First-principles data

When PbMnTc2O6 in P42mc is calculated with r²SCAN+U, the formation energy is -1.70 eV per atom. We ran r²SCAN+rVV10 on K2TcBr6 in P4/mnc, no. 128 and found that its calculated band gap is 1.68 eV. We ran r2SCAN on SrAu2Be2 in I4/mmm, no. 139 and found that its calculated band gap is 0.00 eV. In the lab, B2O3 (hexagonal, P3121) shows a formation enthalpy of -1272.8 kJ/mol (298 K). When B2O3 in C2, no. 5 is calculated with r2SCAN, the formation energy is -2.50 eV per atom. We ran r2SCAN on ZrCo5 in F-43m and found that its volume is 12.6 Å³ per atom. We ran HSE06 with spin-orbit coupling on Na5BiS4 in Immm, no. 71 and found that its excess of the least direct gap over the band gap by HSE06 with spin-orbit coupling is 0.20 eV and its narrowing of HSE06's band gap by spin-orbit coupling is 0.40 eV. When CsMnAu4Zn3 in Cm, no. 8 is calculated with r2SCAN, the formation energy is -0.27 eV per atom. When La2UO6 in P-3m1 is calculated with PBEsol, harmonic, the lowest optical phonon at Γ (negative if imaginary) by PBEsol is 88 cm⁻¹, the highest phonon at Γ without the LO shift by PBEsol is 681 cm⁻¹, the lowest phonon among the waves that double the cell (negative if imaginary) by PBEsol is 51 cm⁻¹, the most imaginary phonon (negative, or 0 if there is none) by PBEsol is 0 cm⁻¹, the top of the phonon spectrum by PBEsol is 748 cm⁻¹ and the mean phonon frequency by PBEsol is 305 cm⁻¹. When FeGe2S5 in C222_1, no. 20 is calculated with r2SCAN, the formation energy is -0.42 eV per atom. We ran r²SCAN+U on Na2FeInO4 in P2/m, no. 10 and found that its density is 5.06 g/cm³ and its energy above competing phases is 26 meV/atom. When Bi2CoFeO6 in I4mm (double counting: following, kelvin: 600) is calculated with PBEsol+DMFT at 600 K, the magnetic ions' share of the states at the poorer edge of the gap by DMFT, taken as 0 if there is no gap or a wide band sets it is 0.0 %. When U5Si3O in P63/mcm is calculated with r2SCAN, the volume is 20.1 Å³ per atom. We ran r2SCAN on CuFe2CrS5 in Pm and found that its density is 3.82 g/cm³, its energy above competing phases is 73 meV/atom, its cohesive energy is 4.12 eV/atom and its states at Fermi level is 0.24 per eV per atom. We ran PBE on K2NaGaF6 in Fm-3m, no. 225 and found that its magnetic moment is 0.00 μB per atom. We ran r2SCAN on RbZnP3O9 in R3 and found that its calculated band gap is 5.40 eV. When Cs2PSe5 in P-1 is calculated with r²SCAN+rVV10, the magnetic moment is 0.00 μB per atom. We ran r2SCAN on CaPtIn2 in Cmcm and found that its magnetic moment is 0.00 μB per atom. When YBeB2 in P63/mmc is calculated with r2SCAN, the formation energy is -0.15 eV per atom. We ran PBE on NaUN2 in I4_1/amd, no. 141 and found that its magnetic moment is 0.00 μB per atom. We ran r2SCAN on Li2Ni5O7 in C2/m, no. 12 and found that its largest atomic moment is 1.57 μB, its magnetisation is 0.00 T, its size of the spin polarisation at Fermi level is 0.0 % and its lead of parallel spins over the best other order is -33 meV per magnetic atom. We ran r²SCAN+rVV10 on K2Co(CO3)2 in I-42d, no. 122 and found that its density is 2.81 g/cm³, its energy above competing phases is 89 meV/atom and its cohesive energy is 5.20 eV/atom. We ran r2SCAN on LiLaSnP2 in P2_1/m, no. 11 and found that its calculated band gap is 0.74 eV. We ran r2SCAN on BaMnPb in P4/nmm, no. 129 and found that its magnetic moment is 0.00 μB per atom. When NiInF6 in P-1, no. 2 is calculated with r²SCAN+U, the volume is 12.3 Å³ per atom.